Computed values

## CdCl6Ir (C2)
r2SCAN+rVV10 results
Cd 4d partial density of states at the Fermi level per eV per Cd atom: 0.017
Ir 5d partial density of states at the Fermi level per eV per Ir atom: 2.40
Cl 3p partial density of states at the Fermi level per eV per Cl atom: 0.33

## AgSnTm (P-62m)
r²SCAN results
Tm 5d partial density of states at the Fermi level per eV per Tm atom: 0.26
Ag 4d partial density of states at the Fermi level per eV per Ag atom: 0.017
Sn 5s partial density of states at the Fermi level per eV per Sn atom: 0.003
Sn 5p partial density of states at the Fermi level per eV per Sn atom: 0.089

## AsB2V5 (I4/mcm)
r²SCAN results
V 3d partial density of states at the Fermi level per eV per V atom: 0.49
B 2p partial density of states at the Fermi level per eV per B atom: 0.039
As 4s partial density of states at the Fermi level per eV per As atom: 0.003
As 4p partial density of states at the Fermi level per eV per As atom: 0.017

## Ba6Cl3S2Sb (C2/m)
r2SCAN+rVV10 results
Ba 5d partial density of states at the Fermi level per eV per Ba atom: 0.62
Sb 5s partial density of states at the Fermi level per eV per Sb atom: 0.001
Sb 5p partial density of states at the Fermi level per eV per Sb atom: 0.061
S 3p partial density of states at the Fermi level per eV per S atom: 0.025
Cl 3p partial density of states at the Fermi level per eV per Cl atom: 0.026

## La4AsP3 (Cmmm)
r2SCAN+rVV10 results
La 5d partial density of states at the Fermi level per eV per La atom: 0.010
La 4f partial density of states at the Fermi level per eV per La atom: 0.004
As 4s partial density of states at the Fermi level per eV per As atom: 0.00
As 4p partial density of states at the Fermi level per eV per As atom: 0.024
P 3p partial density of states at the Fermi level per eV per P atom: 0.018

## Pt4Cu4Au5 (I4/m)
r²SCAN results
Pt 5d partial density of states at the Fermi level per eV per Pt atom: 0.65
Cu 3d partial density of states at the Fermi level per eV per Cu atom: 0.16
Au 5d partial density of states at the Fermi level per eV per Au atom: 0.079

## Cu3Sc2 (Cmce)
r²SCAN results
Sc 3d partial density of states at the Fermi level per eV per Sc atom: 1.38
Cu 3d partial density of states at the Fermi level per eV per Cu atom: 0.12

## CuRh6Sc5 (Immm)
r²SCAN results
Sc 3d partial density of states at the Fermi level per eV per Sc atom: 0.26
Rh 4d partial density of states at the Fermi level per eV per Rh atom: 0.17
Cu 3d partial density of states at the Fermi level per eV per Cu atom: 0.14

## La7Ni3 (P6_3mc)
r²SCAN results
La 5d partial density of states at the Fermi level per eV per La atom: 0.98
La 4f partial density of states at the Fermi level per eV per La atom: 0.096
Ni 3d partial density of states at the Fermi level per eV per Ni atom: 0.25

## Mg2PdY (Cmcm)
r²SCAN results
Y 4d partial density of states at the Fermi level per eV per Y atom: 1.05
Pd 4d partial density of states at the Fermi level per eV per Pd atom: 0.11

## CePt2Y (Amm2)
r²SCAN results
Ce 5d partial density of states at the Fermi level per eV per Ce atom: 0.70
Ce 4f partial density of states at the Fermi level per eV per Ce atom: 1.38
Y 4d partial density of states at the Fermi level per eV per Y atom: 0.71
Pt 5d partial density of states at the Fermi level per eV per Pt atom: 0.12

## CaCePt4 (F-43m)
r²SCAN results
Ca 3d partial density of states at the Fermi level per eV per Ca atom: 0.22
Ce 5d partial density of states at the Fermi level per eV per Ce atom: 0.72
Ce 4f partial density of states at the Fermi level per eV per Ce atom: 2.02
Pt 5d partial density of states at the Fermi level per eV per Pt atom: 0.49

## La2NSnSr (P4/mmm)
r2SCAN+rVV10 results
Sr 4d partial density of states at the Fermi level per eV per Sr atom: 0.30
La 5d partial density of states at the Fermi level per eV per La atom: 0.76
La 4f partial density of states at the Fermi level per eV per La atom: 0.079
Sn 5s partial density of states at the Fermi level per eV per Sn atom: 0.006
Sn 5p partial density of states at the Fermi level per eV per Sn atom: 0.12
N 2p partial density of states at the Fermi level per eV per N atom: 0.032

## Ba2CuGa5 (Cmcm)
r²SCAN results
Ba 5d partial density of states at the Fermi level per eV per Ba atom: 0.41
Cu 3d partial density of states at the Fermi level per eV per Cu atom: 0.066
Ga 4s partial density of states at the Fermi level per eV per Ga atom: 0.028
Ga 4p partial density of states at the Fermi level per eV per Ga atom: 0.38

## BaO6Pt2 (P-31m)
r²SCAN results
Ba 5d partial density of states at the Fermi level per eV per Ba atom: 0.010
Pt 5d partial density of states at the Fermi level per eV per Pt atom: 0.12
O 2p partial density of states at the Fermi level per eV per O atom: 0.070

## Pd2Ti3V3 (R32)
r²SCAN results
Ti 3d partial density of states at the Fermi level per eV per Ti atom: 0.88
V 3d partial density of states at the Fermi level per eV per V atom: 1.13
Pd 4d partial density of states at the Fermi level per eV per Pd atom: 0.23

## TaNb2Mn8Al (P3m1)
r²SCAN results
Ta 5d partial density of states at the Fermi level per eV per Ta atom: 0.68
Nb 4d partial density of states at the Fermi level per eV per Nb atom: 0.85
Mn 3d partial density of states at the Fermi level per eV per Mn atom: 0.56
Al 3p partial density of states at the Fermi level per eV per Al atom: 0.16

## AlIrMg2 (P6_3/mmc)
r²SCAN results
Ir 5d partial density of states at the Fermi level per eV per Ir atom: 0.53
Al 3p partial density of states at the Fermi level per eV per Al atom: 0.89

## P2Rh3Sr (C2/m)
r²SCAN results
Sr 4d partial density of states at the Fermi level per eV per Sr atom: 0.20
Rh 4d partial density of states at the Fermi level per eV per Rh atom: 0.49
P 3p partial density of states at the Fermi level per eV per P atom: 0.25

## BCo2SiY (I4mm)
r²SCAN results
Y 4d partial density of states at the Fermi level per eV per Y atom: 0.55
Co 3d partial density of states at the Fermi level per eV per Co atom: 0.46
Si 3p partial density of states at the Fermi level per eV per Si atom: 0.22
B 2p partial density of states at the Fermi level per eV per B atom: 0.11

## Sc3Ru3AsP2 (P-62m)
r²SCAN results
Sc 3d partial density of states at the Fermi level per eV per Sc atom: 0.37
Ru 4d partial density of states at the Fermi level per eV per Ru atom: 0.43
As 4s partial density of states at the Fermi level per eV per As atom: 0.029
As 4p partial density of states at the Fermi level per eV per As atom: 0.19
P 3p partial density of states at the Fermi level per eV per P atom: 0.049

## Mg2Pt2Y (I4/mmm)
r²SCAN results
Y 4d partial density of states at the Fermi level per eV per Y atom: 0.71
Pt 5d partial density of states at the Fermi level per eV per Pt atom: 0.16

## Ba3In2Rh3 (Pnma)
r²SCAN results
Ba 5d partial density of states at the Fermi level per eV per Ba atom: 0.46
Rh 4d partial density of states at the Fermi level per eV per Rh atom: 0.53
In 5s partial density of states at the Fermi level per eV per In atom: 0.067
In 5p partial density of states at the Fermi level per eV per In atom: 0.74

## CrMoVW2 (P2_1/m)
r²SCAN results
V 3d partial density of states at the Fermi level per eV per V atom: 0.53
W 5d partial density of states at the Fermi level per eV per W atom: 0.28
Mo 4d partial density of states at the Fermi level per eV per Mo atom: 0.29
Cr 3d partial density of states at the Fermi level per eV per Cr atom: 0.53

## P4Sn3 (R-3m)
r2SCAN+rVV10 results
Sn 5s partial density of states at the Fermi level per eV per Sn atom: 0.12
Sn 5p partial density of states at the Fermi level per eV per Sn atom: 0.091
P 3p partial density of states at the Fermi level per eV per P atom: 0.16

## Pd3PtZn6 (P2_1/m)
r²SCAN results
Pd 4d partial density of states at the Fermi level per eV per Pd atom: 0.17
Pt 5d partial density of states at the Fermi level per eV per Pt atom: 0.24
Zn 3d partial density of states at the Fermi level per eV per Zn atom: 0.007

## GeRu5Sc2Si2 (P4/mbm)
r²SCAN results
Sc 3d partial density of states at the Fermi level per eV per Sc atom: 0.30
Ru 4d partial density of states at the Fermi level per eV per Ru atom: 0.56
Ge 4s partial density of states at the Fermi level per eV per Ge atom: 0.010
Ge 4p partial density of states at the Fermi level per eV per Ge atom: 0.13
Si 3p partial density of states at the Fermi level per eV per Si atom: 0.090

## Au3La2PdSn2 (P3m1)
r²SCAN results
La 5d partial density of states at the Fermi level per eV per La atom: 0.86
La 4f partial density of states at the Fermi level per eV per La atom: 0.089
Pd 4d partial density of states at the Fermi level per eV per Pd atom: 0.39
Au 5d partial density of states at the Fermi level per eV per Au atom: 0.12
Sn 5s partial density of states at the Fermi level per eV per Sn atom: 0.040
Sn 5p partial density of states at the Fermi level per eV per Sn atom: 0.87

## Ca8IrPd2 (C2/m)
r²SCAN results
Ca 3d partial density of states at the Fermi level per eV per Ca atom: 0.44
Ir 5d partial density of states at the Fermi level per eV per Ir atom: 0.18
Pd 4d partial density of states at the Fermi level per eV per Pd atom: 0.093

## LaFeRhSi2 (I-4m2)
r²SCAN results
La 5d partial density of states at the Fermi level per eV per La atom: 0.60
La 4f partial density of states at the Fermi level per eV per La atom: 0.071
Fe 3d partial density of states at the Fermi level per eV per Fe atom: 1.25
Rh 4d partial density of states at the Fermi level per eV per Rh atom: 0.32
Si 3p partial density of states at the Fermi level per eV per Si atom: 0.20

## CScSi2Y3 (Immm)
r²SCAN results
Y 4d partial density of states at the Fermi level per eV per Y atom: 0.095
Sc 3d partial density of states at the Fermi level per eV per Sc atom: 0.067
Si 3p partial density of states at the Fermi level per eV per Si atom: 0.041
C 2p partial density of states at the Fermi level per eV per C atom: 0.026

## AuLa3N (P4/mbm)
r2SCAN+rVV10 results
La 5d partial density of states at the Fermi level per eV per La atom: 0.89
La 4f partial density of states at the Fermi level per eV per La atom: 0.077
Au 5d partial density of states at the Fermi level per eV per Au atom: 0.12
N 2p partial density of states at the Fermi level per eV per N atom: 0.047